Simulation summary

| compound | functional | remark | height of the Si atom above the outermost atomic plane (q = 0) [angstrom] | Bader charge on Si (q = 0) [e] |
|---|---|---|---|---|
| an adatom of Si on free-standing monolayer phosphorene | HSE06 hybrid DFT | such sites, shapes and spins missed their lab check | 1.27 | 1.11 |